DFT results

With r2SCAN+rVV10, we obtain for a free-standing (101) film of 8 cation layers cut from polar orthorhombic (Pca21) HfO2 (polar axis c, with 2 × (F⁻ added on the positive face and O replaced by F on the negative face) per 36 Å² cell) (remark: not checked against measurements; includes the effect of the field from its faces' net charge; it may have no barrier to the lower form; only metastable) a slab excess energy over the bulk crystal and isolated HF and H2O at 0 K, divided by the combined area of both faces of 1.060 J/m^2, a total energy referenced to the monoclinic (P21/c) bulk crystal and isolated HF and H2O at T = 0 K of 345.9 meV per cation, a ΔE per added surface charge pair vs. the bare slab (HF consumed, H2O released, ΔE < 0 is favorable) of -2.974 eV and a relative energy (vs. this slab's lowest-energy structure found) of 44 meV per cation.